Calculated properties

Calculations on I substituting for one Ta atom at a depth of 0.8 Å in Si-terminated TaSi2(10-12) (I does not stay on-site when relaxed) with RPBE on rescaled rev-vdW-DF2 geometries (remark: the same calculation in rev-vdW-DF2 missed its lab check on pure metals; a host atom moved far off its site; reference state: metastable, as a structure with a displaced host atom lies lower) yield an energy of segregation from the corresponding site 4.2 Å deep to this site (negative if favorable) of -5.91 eV.